Computed values

Crystal & Space group & System & Theory & Remark & Surface energy γ [J/m^2] \\
\hline
W5Ag2 & C2/m, no. 12 & (110) facet, thickness t = 4.4 Å & EAM (force field) & - & 2.3 \\
FeCo4 & I4/m, no. 87 & (110) facet, thickness t = 13.2 Å & hybrid DFT (HSE06) & doubtful: it includes the strain energy of another functional's geometry & 2.3 \\